DFT results

1. adsorption structure of WCl5 on bare, non-hydroxylated β-Si3N4(0001), intact molecule, surface coverage 0.67 nm^-2: r2SCAN+rVV10 (remark: partly dissociated, with a bond stretched by over 18%; the surface is metastable, as it has a lower form) d_min(Cl_ads-Si_surf) 2.06 angstrom, d_min(W_ads-N_surf) 1.90 angstrom, largest W-Cl bond length change upon adsorption 0.609 angstrom